CaFe2O4-type strontium indate, on the r2SCAN structure by B3LYP => computed least direct gap 3.85 eV [lab value: band gap 3.6 eV (tunnel structure)]